Calculated properties

LAK with a full core hole on r2SCAN geometries gives an O atom (neighbours Ga at 1.88 Å (which has 5 O), Zn at 2.02 Å (5 O), In at 2.21 Å (6 O), In at 2.38 Å (4 O); 3.44 Å from the defect) at an O vacancy (charge 0; the missing O was bonded to 1 In, 1 Ga and 2 Zn; nearest metals Zn at 1.7 Å, In at 1.7 Å, Ga at 2.0 Å, Zn at 2.4 Å and Zn at 3.5 Å) in amorphous In-Ga-Zn oxide (In:Ga:Zn = 2:1:3) (1 eV broadening, energy scale calibrated to ZnO's measured peak) (remark: such values missed their lab check; a learned potential made the glass; it may ionize in a larger cell; includes a lasting rearrangement of the glass) an onset of the O K-edge absorption (where the cross-section reaches 0.25 Mb) of 531.84 eV, a centroid of the O K-edge absorption (over 528 to 548 eV) of 538.39 eV, a peak energy of the O K-edge absorption (1st of 3 peaks) of 534.2 eV, a peak energy of the O K-edge absorption (2nd of 3 peaks) of 537.7 eV and a peak energy of the O K-edge absorption (3rd of 3 peaks) of 546.4 eV.

LAK with a full core hole on r2SCAN geometries gives an O atom (neighbours Ga at 1.88 Å (which has 4 O), Zn at 1.92 Å (4 O), Zn at 2.05 Å (4 O), Zn at 2.18 Å (5 O)) in amorphous Ga-Zn-O with Ga:Zn = 1:2 (melt-quench model no. 1, without defects, 1 eV smearing, energy calibration from the experimental ZnO peak position) (remark: such values missed their lab check; a learned potential made the glass) an onset of the O K-edge absorption (where the cross-section reaches 0.25 Mb) of 532.06 eV, a centroid of the O K-edge absorption (over 528 to 548 eV) of 538.68 eV, a peak energy of the O K-edge absorption (1st of 2 peaks) of 534.4 eV and a peak energy of the O K-edge absorption (2nd of 2 peaks) of 537.1 eV.

LAK with a full core hole on r2SCAN geometries gives an O atom (neighbours Ga at 1.77 Å (which has 4 O), Zn at 1.89 Å (3 O), Zn at 1.97 Å (4 O); 2.94 Å from the defect) at an O vacancy (charge +2; the missing O was bonded to 3 Ga; nearest metals Ga at 2.3 Å, Ga at 2.3 Å, Ga at 2.9 Å, Zn at 3.0 Å and Ga at 3.0 Å) in amorphous InGaZnO_x (In/Ga/Zn molar ratio 1/4/1) (spectrum broadened by 1 eV, photon energies calibrated using the experimental ZnO peak) (remark: such values missed their lab check; a learned potential made the glass; includes a lasting rearrangement of the glass) an onset of the O K-edge absorption (where the cross-section reaches 0.25 Mb) of 531.97 eV, a centroid of the O K-edge absorption (over 528 to 548 eV) of 538.52 eV, a peak energy of the O K-edge absorption (1st of 4 peaks) of 534.4 eV, a peak energy of the O K-edge absorption (2nd of 4 peaks) of 537.1 eV, a peak energy of the O K-edge absorption (3rd of 4 peaks) of 539.1 eV and a peak energy of the O K-edge absorption (4th of 4 peaks) of 543.4 eV.

r2SCAN with half a core hole predicts that an O atom (of a hydroxyl; neighbours Ga at 1.90 Å (which has 4 O), Ga at 2.15 Å (6 O), In at 2.59 Å (5 O); H at 0.986 Å; 0.99 Å from the defect) at interstitial H (charge +1; as a hydroxyl; nearest metals Ga at 2.3 Å, Ga at 2.7 Å, In at 2.7 Å, Ga at 2.8 Å and Ga at 2.9 Å) in amorphous In-Ga-O with In:Ga = 1:2 (spectrum broadened by 1 eV, photon energies calibrated using the experimental ZnO peak) (remark: such values missed their lab check; a learned potential made the glass; includes a lasting rearrangement of the glass) has an onset of the O K-edge absorption (where the cross-section reaches 0.25 Mb) of 533.74 eV, a centroid of the O K-edge absorption (over 528 to 548 eV) of 540.42 eV and a peak energy of the O K-edge absorption (the only peak) of 540.9 eV.

r2SCAN with a full core hole gives an O atom (neighbours Zn at 2.02 Å (which has 5 O), Zn at 2.06 Å (4 O), In at 2.38 Å (6 O), In at 2.41 Å (6 O), In at 2.42 Å (6 O)) in amorphous In-Zn oxide (In:Zn = 1:2) (defect-free, quenched sample 4, 1 eV broadening, energy scale calibrated to ZnO's measured peak) (remark: such values missed their lab check; a learned potential made the glass) an onset of the O K-edge absorption (where the cross-section reaches 0.25 Mb) of 531.66 eV, a centroid of the O K-edge absorption (over 528 to 548 eV) of 537.88 eV, a peak energy of the O K-edge absorption (1st of 2 peaks) of 533.8 eV and a peak energy of the O K-edge absorption (2nd of 2 peaks) of 537.8 eV.

r2SCAN with a full core hole predicts that an O atom (neighbours Ga at 1.82 Å (which has 4 O), Zn at 1.95 Å (4 O), Zn at 2.01 Å (4 O)) in amorphous Ga-Zn-O with Ga:Zn = 5:1 (melt-quench model no. 1, without defects, 1 eV smearing, energy calibration from the experimental ZnO peak position) (remark: such values missed their lab check; a learned potential made the glass) has an onset of the O K-edge absorption (where the cross-section reaches 0.25 Mb) of 531.79 eV, a centroid of the O K-edge absorption (over 528 to 548 eV) of 538.71 eV, a peak energy of the O K-edge absorption (1st of 3 peaks) of 533.2 eV, a peak energy of the O K-edge absorption (2nd of 3 peaks) of 539.4 eV and a peak energy of the O K-edge absorption (3rd of 3 peaks) of 545.7 eV.

r2SCAN with half a core hole gives an O atom (neighbours Ga at 1.78 Å (which has 4 O), Ga at 1.98 Å (5 O), In at 2.11 Å (6 O)) in amorphous In-Ga-O with In:Ga = 1:5 (melt-quench model no. 3, without defects, 1 eV smearing, energy calibration from the experimental ZnO peak position) (remark: such values missed their lab check; a learned potential made the glass) an onset of the O K-edge absorption (where the cross-section reaches 0.25 Mb) of 532.39 eV, a centroid of the O K-edge absorption (over 528 to 548 eV) of 539.19 eV, a peak energy of the O K-edge absorption (1st of 4 peaks) of 534.3 eV, a peak energy of the O K-edge absorption (2nd of 4 peaks) of 537.8 eV, a peak energy of the O K-edge absorption (3rd of 4 peaks) of 541.7 eV and a peak energy of the O K-edge absorption (4th of 4 peaks) of 544.4 eV.

r2SCAN with half a core hole gives an O atom (neighbours In at 2.06 Å (which has 6 O), In at 2.06 Å (5 O), In at 2.20 Å (6 O)) in amorphous InGaZnO_x (In/Ga/Zn molar ratio 4/1/1) (melt-quench model no. 5, without defects, 1 eV smearing, energy calibration from the experimental ZnO peak position) (remark: such values missed their lab check; a learned potential made the glass) an onset of the O K-edge absorption (where the cross-section reaches 0.25 Mb) of 531.22 eV, a centroid of the O K-edge absorption (over 528 to 548 eV) of 538.24 eV, a peak energy of the O K-edge absorption (1st of 2 peaks) of 533.2 eV and a peak energy of the O K-edge absorption (2nd of 2 peaks) of 537.4 eV.

LAK with a full core hole on r2SCAN geometries predicts that an O atom (neighbours In at 2.05 Å (which has 6 O), In at 2.09 Å (5 O), In at 2.13 Å (6 O), In at 2.45 Å (6 O)) in amorphous In-Zn oxide (In:Zn = 2:1) (defect-free, quenched sample 3, 1 eV broadening, energy scale calibrated to ZnO's measured peak) (remark: such values missed their lab check; a learned potential made the glass) has an onset of the O K-edge absorption (where the cross-section reaches 0.25 Mb) of 531.65 eV, a centroid of the O K-edge absorption (over 528 to 548 eV) of 538.51 eV, a peak energy of the O K-edge absorption (1st of 3 peaks) of 533.7 eV, a peak energy of the O K-edge absorption (2nd of 3 peaks) of 537.3 eV and a peak energy of the O K-edge absorption (3rd of 3 peaks) of 539.2 eV.

r2SCAN with half a core hole gives an O atom (of a hydroxyl; neighbours In at 2.17 Å (which has 5 O), In at 2.32 Å (6 O), In at 2.34 Å (6 O); H at 0.974 Å; 0.97 Å from the defect) at interstitial H (charge +1; as a hydroxyl; nearest metals Zn at 2.4 Å, In at 2.4 Å, In at 2.7 Å, In at 2.8 Å and In at 3.0 Å) in amorphous InGaZnO_x (In/Ga/Zn molar ratio 4/2/3) (spectrum broadened by 1 eV, photon energies calibrated using the experimental ZnO peak) (remark: such values missed their lab check; a learned potential made the glass) an onset of the O K-edge absorption (where the cross-section reaches 0.25 Mb) of 533.20 eV, a centroid of the O K-edge absorption (over 528 to 548 eV) of 540.14 eV, a peak energy of the O K-edge absorption (1st of 4 peaks) of 534.8 eV, a peak energy of the O K-edge absorption (2nd of 4 peaks) of 539.5 eV, a peak energy of the O K-edge absorption (3rd of 4 peaks) of 541.7 eV and a peak energy of the O K-edge absorption (4th of 4 peaks) of 546.3 eV.

r2SCAN with half a core hole predicts that the mean spectrum of 8 random O atoms in amorphous InGaZnO_x (In/Ga/Zn molar ratio 3/1/2) (melt-quench model no. 5, without defects, 1 eV smearing, energy calibration from the experimental ZnO peak position) (remark: such values missed their lab check; a learned potential made the glass) has an onset of the O K-edge absorption (where the cross-section reaches 0.25 Mb) of 531.58 eV, a centroid of the O K-edge absorption (over 528 to 548 eV) of 538.73 eV, a peak energy of the O K-edge absorption (1st of 2 peaks) of 535.0 eV and a peak energy of the O K-edge absorption (2nd of 2 peaks) of 537.3 eV.

r2SCAN with half a core hole predicts that an O atom (neighbours Ga at 1.85 Å (which has 4 O), Zn at 2.04 Å (4 O), In at 2.11 Å (5 O), Zn at 2.26 Å (4 O); 3.52 Å from the defect) at an O vacancy (charge +2; the missing O was bonded to 1 In, 1 Ga and 1 Zn; nearest metals Ga at 1.8 Å, Zn at 2.1 Å, In at 2.4 Å, Zn at 3.3 Å and In at 3.4 Å) in amorphous InGaZnO_x (In/Ga/Zn molar ratio 5/1/3) (spectrum broadened by 1 eV, photon energies calibrated using the experimental ZnO peak) (remark: such values missed their lab check; a learned potential made the glass) has an onset of the O K-edge absorption (where the cross-section reaches 0.25 Mb) of 532.03 eV, a centroid of the O K-edge absorption (over 528 to 548 eV) of 538.73 eV, a peak energy of the O K-edge absorption (1st of 3 peaks) of 537.6 eV, a peak energy of the O K-edge absorption (2nd of 3 peaks) of 541.7 eV and a peak energy of the O K-edge absorption (3rd of 3 peaks) of 543.6 eV.

LAK with a full core hole on r2SCAN geometries predicts that an O atom (neighbours In at 2.09 Å (which has 5 O), In at 2.10 Å (6 O), In at 2.13 Å (5 O)) in amorphous In-Zn-O with In:Zn = 5:1 (melt-quench model no. 6, without defects, 1 eV smearing, energy calibration from the experimental ZnO peak position) (remark: such values missed their lab check; a learned potential made the glass) has an onset of the O K-edge absorption (where the cross-section reaches 0.25 Mb) of 531.27 eV, a centroid of the O K-edge absorption (over 528 to 548 eV) of 538.18 eV, a peak energy of the O K-edge absorption (1st of 3 peaks) of 533.0 eV, a peak energy of the O K-edge absorption (2nd of 3 peaks) of 537.1 eV and a peak energy of the O K-edge absorption (3rd of 3 peaks) of 540.1 eV.

LAK with a full core hole on r2SCAN geometries gives an O atom (neighbours Ga at 1.88 Å (which has 4 O), Zn at 2.00 Å (4 O), Zn at 2.06 Å (4 O), In at 2.37 Å (7 O)) in amorphous InGaZnO_x (In/Ga/Zn molar ratio 1/2/1) (melt-quench model no. 5, without defects, 1 eV smearing, energy calibration from the experimental ZnO peak position) (remark: such values missed their lab check; a learned potential made the glass) an onset of the O K-edge absorption (where the cross-section reaches 0.25 Mb) of 532.26 eV, a centroid of the O K-edge absorption (over 528 to 548 eV) of 538.31 eV, a peak energy of the O K-edge absorption (1st of 3 peaks) of 534.5 eV, a peak energy of the O K-edge absorption (2nd of 3 peaks) of 537.6 eV and a peak energy of the O K-edge absorption (3rd of 3 peaks) of 544.2 eV.

r2SCAN with a full core hole gives an O atom (neighbours Ga at 1.86 Å (which has 4 O), Ga at 1.87 Å (4 O), Ga at 1.88 Å (4 O)) in amorphous Ga-Zn-O with Ga:Zn = 2:1 (melt-quench model no. 8, without defects, 1 eV smearing, energy calibration from the experimental ZnO peak position) (remark: such values missed their lab check; a learned potential made the glass) an onset of the O K-edge absorption (where the cross-section reaches 0.25 Mb) of 533.47 eV, a centroid of the O K-edge absorption (over 528 to 548 eV) of 538.87 eV, a peak energy of the O K-edge absorption (1st of 3 peaks) of 535.8 eV, a peak energy of the O K-edge absorption (2nd of 3 peaks) of 537.9 eV and a peak energy of the O K-edge absorption (3rd of 3 peaks) of 542.4 eV.

r2SCAN with half a core hole predicts that an O atom (neighbours Ga at 1.81 Å (which has 4 O), Zn at 1.88 Å (4 O), Zn at 1.95 Å (4 O)) in amorphous InGaZnO4 of low density (5.53 g/cm³) (defect-free, quenched sample 6, 1 eV broadening, energy scale calibrated to ZnO's measured peak) (remark: such values missed their lab check; a learned potential made the glass) has an onset of the O K-edge absorption (where the cross-section reaches 0.25 Mb) of 532.31 eV, a centroid of the O K-edge absorption (over 528 to 548 eV) of 539.02 eV and a peak energy of the O K-edge absorption (the only peak) of 536.5 eV.

r2SCAN with a full core hole gives an O atom (neighbours Ga at 1.87 Å (which has 4 O), In at 2.10 Å (6 O), In at 2.13 Å (6 O)) in amorphous In-Ga-O with In:Ga = 2:1 (defect-free melt-quenched model 5, after rearrangement to a lower-energy configuration, 1 eV broadening, energies calibrated against the measured peak of ZnO) (remark: such values missed their lab check; a learned potential made the glass) an onset of the O K-edge absorption (where the cross-section reaches 0.25 Mb) of 531.86 eV, a centroid of the O K-edge absorption (over 528 to 548 eV) of 538.39 eV, a peak energy of the O K-edge absorption (1st of 4 peaks) of 533.7 eV, a peak energy of the O K-edge absorption (2nd of 4 peaks) of 535.8 eV, a peak energy of the O K-edge absorption (3rd of 4 peaks) of 537.7 eV and a peak energy of the O K-edge absorption (4th of 4 peaks) of 541.4 eV.

r2SCAN with a full core hole predicts that an O atom (of a hydroxyl; neighbours Ga at 2.00 Å (which has 5 O), In at 2.13 Å (5 O), In at 2.47 Å (5 O); H at 1.000 Å; 1.0 Å from the defect) at interstitial H (charge +1; as a hydroxyl; nearest metals Zn at 2.5 Å, Ga at 2.5 Å, Zn at 2.5 Å, In at 2.7 Å and In at 2.7 Å) in amorphous In-Ga-Zn oxide (In:Ga:Zn = 2:1:2) (1 eV broadening, energy scale calibrated to ZnO's measured peak) (remark: such values missed their lab check; a learned potential made the glass; includes a lasting rearrangement of the glass) has an onset of the O K-edge absorption (where the cross-section reaches 0.25 Mb) of 533.26 eV, a centroid of the O K-edge absorption (over 528 to 548 eV) of 539.82 eV, a peak energy of the O K-edge absorption (1st of 2 peaks) of 535.4 eV and a peak energy of the O K-edge absorption (2nd of 2 peaks) of 539.5 eV.

LAK with a full core hole on r2SCAN geometries gives an O atom (neighbours Zn at 1.94 Å (which has 5 O), In at 2.17 Å (6 O), In at 2.18 Å (6 O), In at 2.38 Å (6 O)) in amorphous InGaZnO_x (In/Ga/Zn molar ratio 10/1/1) (melt-quench model no. 5, without defects, 1 eV smearing, energy calibration from the experimental ZnO peak position) (remark: such values missed their lab check; a learned potential made the glass) an onset of the O K-edge absorption (where the cross-section reaches 0.25 Mb) of 531.61 eV, a centroid of the O K-edge absorption (over 528 to 548 eV) of 538.08 eV, a peak energy of the O K-edge absorption (1st of 3 peaks) of 533.4 eV, a peak energy of the O K-edge absorption (2nd of 3 peaks) of 535.9 eV and a peak energy of the O K-edge absorption (3rd of 3 peaks) of 538.6 eV.

r2SCAN with a full core hole predicts that an O atom (neighbours Ga at 1.83 Å (which has 4 O), Ga at 1.85 Å (4 O), Zn at 1.96 Å (4 O)) in amorphous InGaZnO_x (In/Ga/Zn molar ratio 1/3/2) (melt-quench model no. 7, without defects, 1 eV smearing, energy calibration from the experimental ZnO peak position) (remark: such values missed their lab check; a learned potential made the glass) has an onset of the O K-edge absorption (where the cross-section reaches 0.25 Mb) of 532.89 eV, a centroid of the O K-edge absorption (over 528 to 548 eV) of 538.72 eV, a peak energy of the O K-edge absorption (1st of 2 peaks) of 535.3 eV and a peak energy of the O K-edge absorption (2nd of 2 peaks) of 537.9 eV.

r2SCAN with half a core hole predicts that an O atom (neighbours Ga at 1.83 Å (which has 4 O), Zn at 1.92 Å (4 O), Zn at 2.01 Å (4 O)) in amorphous Ga-Zn-O with Ga:Zn = 1:5 (melt-quench model no. 5, without defects, 1 eV smearing, energy calibration from the experimental ZnO peak position) (remark: such values missed their lab check; a learned potential made the glass) has an onset of the O K-edge absorption (where the cross-section reaches 0.25 Mb) of 531.95 eV, a centroid of the O K-edge absorption (over 528 to 548 eV) of 538.81 eV, a peak energy of the O K-edge absorption (1st of 2 peaks) of 536.6 eV and a peak energy of the O K-edge absorption (2nd of 2 peaks) of 541.4 eV.

r2SCAN with a full core hole gives an O atom (neighbours In at 2.17 Å (which has 5 O), In at 2.21 Å (6 O), In at 2.21 Å (5 O), In at 2.23 Å (6 O)) in amorphous InGaZnO_x (In/Ga/Zn molar ratio 2/3/1) (melt-quench model no. 7, without defects, 1 eV smearing, energy calibration from the experimental ZnO peak position) (remark: such values missed their lab check; a learned potential made the glass) an onset of the O K-edge absorption (where the cross-section reaches 0.25 Mb) of 531.45 eV, a centroid of the O K-edge absorption (over 528 to 548 eV) of 538.56 eV, a peak energy of the O K-edge absorption (1st of 3 peaks) of 532.6 eV, a peak energy of the O K-edge absorption (2nd of 3 peaks) of 535.4 eV and a peak energy of the O K-edge absorption (3rd of 3 peaks) of 540.0 eV.

LAK with a full core hole on r2SCAN geometries predicts that an O atom (neighbours Zn at 1.94 Å (which has 4 O), Zn at 1.95 Å (4 O), Zn at 1.97 Å (3 O), Zn at 2.01 Å (3 O); 2.65 Å from the defect) at an O vacancy (charge 0; the missing O was bonded to 4 Zn; nearest metals Zn at 1.5 Å, Zn at 1.8 Å, Zn at 2.0 Å, Zn at 2.4 Å and Zn at 3.2 Å) in amorphous In-Zn oxide (In:Zn = 1:5) (1 eV broadening, energy scale calibrated to ZnO's measured peak) (remark: such values missed their lab check; a learned potential made the glass) has an onset of the O K-edge absorption (where the cross-section reaches 0.25 Mb) of 531.99 eV, a centroid of the O K-edge absorption (over 528 to 548 eV) of 538.37 eV and a peak energy of the O K-edge absorption (the only peak) of 534.7 eV.

LAK with a full core hole on r2SCAN geometries gives a hydroxyl's O at interstitial H (charge +1) in amorphous InGaZnO_x (In/Ga/Zn molar ratio 2/2/1) (remark: such values missed their lab check; a learned potential made the glass; some sites include a lasting rearrangement of the glass) an onset of the O K-edge absorption (where the cross-section reaches 0.25 Mb, with 1 eV broadening, calibrated to ZnO's measured peak, mean over the 3 sites where it's bonded to 2 In and 1 Ga) of 533.90 eV, an onset of the O K-edge absorption (where the cross-section reaches 0.25 Mb, with 1 eV broadening, calibrated to ZnO's measured peak, mean over the 4 sites where it's bonded to 2 In and 1 Zn) of 533.36 eV, an onset of the O K-edge absorption (where the cross-section reaches 0.25 Mb, with 1 eV broadening, calibrated to ZnO's measured peak, mean over the 4 sites where it's bonded to 3 In) of 533.09 eV, an onset of the O K-edge absorption (where the cross-section reaches 0.25 Mb, with 1 eV broadening, calibrated to ZnO's measured peak, mean over the 5 sites where it's bonded to 1 In and 1 Ga) of 533.57 eV, an onset of the O K-edge absorption (where the cross-section reaches 0.25 Mb, with 1 eV broadening, calibrated to ZnO's measured peak, mean over the 4 sites where it's bonded to 1 In, 1 Ga and 1 Zn) of 533.96 eV and an onset of the O K-edge absorption (where the cross-section reaches 0.25 Mb, with 1 eV broadening, calibrated to ZnO's measured peak, mean over the 3 sites where it's bonded to 1 In and 1 Zn) of 533.22 eV.

LAK with a full core hole on r2SCAN geometries predicts that an O atom (neighbours Zn at 1.96 Å (which has 4 O), Zn at 2.05 Å (4 O), In at 2.15 Å (6 O), In at 2.21 Å (6 O)) in amorphous InGaZnO_x (In/Ga/Zn molar ratio 3/1/1) (melt-quench model no. 5, without defects, 1 eV smearing, energy calibration from the experimental ZnO peak position) (remark: such values missed their lab check; a learned potential made the glass) has an onset of the O K-edge absorption (where the cross-section reaches 0.25 Mb) of 531.96 eV, a centroid of the O K-edge absorption (over 528 to 548 eV) of 538.28 eV, a peak energy of the O K-edge absorption (1st of 2 peaks) of 534.0 eV and a peak energy of the O K-edge absorption (2nd of 2 peaks) of 537.6 eV.

r2SCAN with a full core hole predicts that an O atom (neighbours In at 2.09 Å (which has 6 O), In at 2.16 Å (5 O), In at 2.19 Å (5 O), In at 2.26 Å (6 O)) in amorphous In<sub>2</sub>O<sub>3</sub> (melt-quench model no. 7, without defects, 1 eV smearing, energy calibration from the experimental ZnO peak position) (remark: such values missed their lab check; a learned potential made the glass) has an onset of the O K-edge absorption (where the cross-section reaches 0.25 Mb) of 531.68 eV, a centroid of the O K-edge absorption (over 528 to 548 eV) of 538.49 eV, a peak energy of the O K-edge absorption (1st of 2 peaks) of 533.4 eV and a peak energy of the O K-edge absorption (2nd of 2 peaks) of 537.8 eV.

r2SCAN with a full core hole predicts that an O atom (neighbours Zn at 1.92 Å (which has 4 O), Zn at 1.99 Å (4 O), Zn at 2.07 Å (5 O), In at 2.14 Å (5 O)) in amorphous InGaZnO_x (In/Ga/Zn molar ratio 1/3/6) (melt-quench model no. 7, without defects, 1 eV smearing, energy calibration from the experimental ZnO peak position) (remark: such values missed their lab check; a learned potential made the glass) has an onset of the O K-edge absorption (where the cross-section reaches 0.25 Mb) of 531.92 eV, a centroid of the O K-edge absorption (over 528 to 548 eV) of 538.63 eV, a peak energy of the O K-edge absorption (1st of 3 peaks) of 533.9 eV, a peak energy of the O K-edge absorption (2nd of 3 peaks) of 536.5 eV and a peak energy of the O K-edge absorption (3rd of 3 peaks) of 541.8 eV.

r2SCAN with a full core hole predicts that an O atom (of a hydroxyl; neighbours Ga at 1.87 Å (which has 4 O), Ga at 2.06 Å (5 O); H at 0.972 Å; 0.97 Å from the defect) at interstitial H (charge +1; as a hydroxyl; nearest metals Ga at 2.4 Å, Ga at 2.4 Å, Ga at 2.9 Å, Ga at 3.1 Å and Ga at 3.7 Å) in amorphous Ga-Zn-O with Ga:Zn = 1:1 (spectrum broadened by 1 eV, photon energies calibrated using the experimental ZnO peak) (remark: such values missed their lab check; a learned potential made the glass) has an onset of the O K-edge absorption (where the cross-section reaches 0.25 Mb) of 533.93 eV, a centroid of the O K-edge absorption (over 528 to 548 eV) of 539.33 eV, a peak energy of the O K-edge absorption (1st of 2 peaks) of 536.7 eV and a peak energy of the O K-edge absorption (2nd of 2 peaks) of 542.3 eV.

LAK with a full core hole on r2SCAN geometries predicts that an O atom (neighbours Ga at 1.85 Å (which has 4 O), In at 2.15 Å (5 O), In at 2.28 Å (6 O)) in amorphous InGaZnO_x (In/Ga/Zn molar ratio 3/2/1) (melt-quench model no. 6, without defects, 1 eV smearing, energy calibration from the experimental ZnO peak position) (remark: such values missed their lab check; a learned potential made the glass) has an onset of the O K-edge absorption (where the cross-section reaches 0.25 Mb) of 531.60 eV, a centroid of the O K-edge absorption (over 528 to 548 eV) of 538.19 eV, a peak energy of the O K-edge absorption (1st of 2 peaks) of 533.3 eV and a peak energy of the O K-edge absorption (2nd of 2 peaks) of 536.5 eV.